DFT results

Task: estimate the LDA result for Ir$_{3}$WO$_{8}$ (P2/m, #10).
Answer: formation energy -1.5 eV per atom

Task: estimate the LDA result for a freestanding sheet of ordered W$_{0.5}$Mo$_{0.5}$S$_{2}$.
Answer: formation energy -1.1 eV per atom